Computed values

We ran r²SCAN on r²SCAN+rVV10 geometries on a freestanding ZrO₂ membrane with (100) faces and 6 cation layers, derived from the polar oIII polymorph (Pca2_1) (clean 1×2 slab, polar direction c, 1 V_O and 2 substitutional Gd on Zr sites per 51 Å² cell, dopants in cation layer 1 (surface)) (remark: not checked against measurements; the doped film is only metastable) and found that its solution energy (taking up bixbyite Gd2O3 and giving off monoclinic ZrO2) is 0.208 eV per Gd and its change on doping in the vacuum-level step (face near the dopants minus far face) is -0.78 eV.

We ran PBEsol on r²SCAN+rVV10 geometries on a free-standing (100) film of 6 cation layers cut from polar orthorhombic (Pca21) HfO2 (polar axis c, 1×2 cell, bare, doped with 2 Gd for Hf and 1 O vacancy per 51 Å² cell, dopants in the middle layers) (remark: not checked against measurements; the doped film is only metastable) and found that its solution energy (taking up bixbyite Gd2O3 and giving off monoclinic HfO2) is 0.664 eV per Gd and its magnitude of the change on doping in the vacuum-level step is 0.40 eV.

When a freestanding Hf₀.₅Zr₀.₅O₂ membrane with (100) faces and 6 cation layers, derived from the polar oIII polymorph (Pca2_1) (polar axis c, Hf and Zr in alternate planes, 1×2 cell, bare, doped with 2 Gd for Hf and 1 O vacancy per 51 Å² cell, dopants in the outermost cation layer at the face with the lower vacuum level before doping) is calculated with r²SCAN on r²SCAN+rVV10 geometries (remark: not checked against measurements; the doped film is only metastable), the solution energy (taking up bixbyite Gd2O3 and giving off monoclinic HfO2) is 0.115 eV per Gd and the change on doping in the vacuum-level step (face with the higher vacuum level before doping minus face with the lower vacuum level before doping) is 1.33 eV.